r²SCAN predicts that rhombohedral ScIn2Al2N5 in R3m, no. 160 (R3m order with 30% unlike pairs) has a relative energy vs. the R3m ordering with 20% heteroatomic pairs of -2.991 meV atom⁻¹.

r²SCAN gives rhombohedral Al5N2PAs2 in R3m, no. 160 (R3m order with 30% unlike pairs) a relative energy vs. the R3m ordering with 20% heteroatomic pairs of -0.830 meV atom⁻¹.